Computed values

We ran PBEsol on TiAl5 (space group Cmmm) and found that its near-Fermi-level density of states (DOS, window half-width ≈ 0.2 eV) is 0.640 states/eV per atom.
When a (001) slab of IrV11 (space group Immm) (18.7 Å slab) is calculated with vdW-DF-C09, the near-Fermi-level density of states (DOS, window half-width ≈ 0.2 eV) is 1.216 states/eV per atom.
We ran BEEF-vdW on a (100) surface slab of NiCuO2 (thickness: approx. 7 Å, indexing: ordered cell, substitution: Ag for outermost Cu) and found that its near-Fermi-level density of states (DOS, window half-width ≈ 0.2 eV) is 0.567 states/eV per atom, its spin polarization P close to the Fermi level is -50.24 % and its maximum atom-resolved spin moment is 0.493 μ_B.
We ran mTASK on Sn4CdTe5 (space group I4) and found that its near-Fermi-level density of states (DOS, window half-width ≈ 0.2 eV) is 0.084 states/eV per atom.
When a (010) slab of Ag2Mg5Ca (space group Immm) (13.0 Å slab) is calculated with PBEsol, the near-Fermi-level density of states (DOS, window half-width ≈ 0.2 eV) is 0.551 states/eV per atom.
We ran r2SCAN+D3(BJ) on NbGeAs (space group P4/nmm) and found that its near-Fermi-level density of states (DOS, window half-width ≈ 0.2 eV) is 0.277 states/eV per atom.
We ran HISS on the (001) surface of LaCo4B4 (space group P42/n) (5.6 Å film) and found that its near-Fermi-level density of states (DOS, window half-width ≈ 0.2 eV) is 0.329 states/eV per atom.
We ran rMS-RPBEl on the (001) surface of Pt2Cu (space group Cmcm) (5.8 Å film) and found that its near-Fermi-level density of states (DOS, window half-width ≈ 0.2 eV) is 1.241 states/eV per atom.
When a (100) slab of Pd5Co (space group Cmmm) (5.7 Å slab) is calculated with HSE06, the near-Fermi-level density of states (DOS, window half-width ≈ 0.2 eV) is 0.395 states/eV per atom, the spin polarization P close to the Fermi level is -44.32 % and the maximum atom-resolved spin moment is 2.605 μ_B.
When a (100) slab of ZrScSi (space group P4/nmm) (12.0 Å slab) is calculated with PBEsol, the near-Fermi-level density of states (DOS, window half-width ≈ 0.2 eV) is 1.017 states/eV per atom.
When a (010) slab of Al2CuPd2Y3Mg (space group Amm2) (18.5 Å slab) is calculated with HSE06, the near-Fermi-level density of states (DOS, window half-width ≈ 0.2 eV) is 0.539 states/eV per atom.
We ran r2SCAN+SOC on Rh2BaGe2 (space group I4/mmm) and found that its near-Fermi-level density of states (DOS, window half-width ≈ 0.2 eV) is 0.247 states/eV per atom.
We ran LDA on a (11-20) slab of AlZr2C (space group R-3m) (9.9 Å slab) and found that its near-Fermi-level density of states (DOS, window half-width ≈ 0.2 eV) is 0.705 states/eV per atom.
When ZnRuBaP (space group P4/nmm) is calculated with optB88-vdW, the near-Fermi-level density of states (DOS, window half-width ≈ 0.2 eV) is 0.450 states/eV per atom.
We ran PBEsol on a (010) slab of Au9Ti (space group C2/m) (6.0 Å slab) and found that its near-Fermi-level density of states (DOS, window half-width ≈ 0.2 eV) is 0.546 states/eV per atom.
When a (11-20) surface slab of In2CuNi2 (thickness: approx. 8 Å, indexing: ordered cell, substitution: Sn for outermost In) is calculated with HSE06, the near-Fermi-level density of states (DOS, window half-width ≈ 0.2 eV) is 0.452 states/eV per atom.
When the (110) surface of RhSn2 (space group Fm-3m) (11.2 Å film) is calculated with PBEsol (remark: doubtful), the near-Fermi-level density of states (DOS, window half-width ≈ 0.2 eV) is 0.504 states/eV per atom.
We ran r²SCAN on a (11-20) slab of CuCo3Ru (space group R3m) (5.1 Å slab) and found that its near-Fermi-level density of states (DOS, window half-width ≈ 0.2 eV) is 0.833 states/eV per atom, its spin polarization P close to the Fermi level is -40.66 % and its maximum atom-resolved spin moment is 2.018 μ_B.
We ran r²SCAN on a (110) slab of AlNiRh2 (space group Fm-3m) (8.3 Å slab) and found that its near-Fermi-level density of states (DOS, window half-width ≈ 0.2 eV) is 0.531 states/eV per atom, its spin polarization P close to the Fermi level is -59.09 % and its maximum atom-resolved spin moment is 1.146 μ_B.
When Ni2SmSi2 (space group I4/mmm) is calculated with r²SCAN, the near-Fermi-level density of states (DOS, window half-width ≈ 0.2 eV) is 1.396 states/eV per atom, the spin polarization P close to the Fermi level is 43.94 % and the maximum atom-resolved spin moment is 5.223 μ_B.
When a (001) surface slab of Al4CoY2Ge2 (thickness: approx. 10 Å, indexing: ordered cell, substitution: La for outermost Y) is calculated with AM05, the near-Fermi-level density of states (DOS, window half-width ≈ 0.2 eV) is 0.596 states/eV per atom.
We ran optB88-vdW on a (11-20) slab of WTaCN (space group P-6m2) (4.4 Å slab) and found that its near-Fermi-level density of states (DOS, window half-width ≈ 0.2 eV) is 0.773 states/eV per atom.
When a (11-20) slab of Mo4C3 (space group R3m) (6.0 Å slab) is calculated with r2SCAN+SOC, the near-Fermi-level density of states (DOS, window half-width ≈ 0.2 eV) is 0.568 states/eV per atom.
We ran EV93 on a (11-20) slab of Al2GdSi2 (space group P-3m1) (6.3 Å slab) and found that its near-Fermi-level density of states (DOS, window half-width ≈ 0.2 eV) is 0.329 states/eV per atom, its spin polarization P close to the Fermi level is 4.44 % and its maximum atom-resolved spin moment is 6.808 μ_B.
When a (100) slab of ordered Hf0.5Zr0.5Zn2 (space group Immm) (8.5 Å slab) is calculated with r²SCAN, the near-Fermi-level density of states (DOS, window half-width ≈ 0.2 eV) is 0.986 states/eV per atom.
We ran r²SCAN on a (10-10) surface slab of GaAu (~10 Å thick, outermost Ga replaced by Si) (remark: doubtful) and found that its near-Fermi-level density of states (DOS, window half-width ≈ 0.2 eV) is 0.326 states/eV per atom.
We ran r²SCAN on a (010) film of V4Ni2P3 (about 10 Å thick ({10-10} on the underlying hexagonal axes), with Ta for the outermost V) and found that its near-Fermi-level density of states (DOS, window half-width ≈ 0.2 eV) is 0.695 states/eV per atom.
We ran HSE06 on the (110) surface of Ti3Au5 (space group P4/mmm) (12.0 Å film) and found that its near-Fermi-level density of states (DOS, window half-width ≈ 0.2 eV) is 0.395 states/eV per atom, its spin polarization P close to the Fermi level is -2.54 % and its maximum atom-resolved spin moment is 1.417 μ_B.
When the (100) surface of TiRh2 (space group Cmmm) (7.6 Å film) is calculated with r²SCAN, the near-Fermi-level density of states (DOS, window half-width ≈ 0.2 eV) is 0.712 states/eV per atom.
We ran r²SCAN on a (100) slab of CuNi (space group Pnma) (10.5 Å slab) and found that its near-Fermi-level density of states (DOS, window half-width ≈ 0.2 eV) is 0.713 states/eV per atom and its maximum atom-resolved spin moment is 0.912 μ_B.
When HfPtPd2 (space group I4/mmm) is calculated with r2SCAN+D3(BJ), the near-Fermi-level density of states (DOS, window half-width ≈ 0.2 eV) is 0.350 states/eV per atom and the average Fermi velocity is 5.190 10⁵ m/s.
When a (110) surface slab of CoIr2 (around 9 Å thick, {100} surface in the parent cubic setting, substitutional Rh on the outermost Co sites) is calculated with rev-vdW-DF2, the near-Fermi-level density of states (DOS, window half-width ≈ 0.2 eV) is 1.302 states/eV per atom, the spin polarization P close to the Fermi level is -2.78 % and the maximum atom-resolved spin moment is 0.947 μ_B.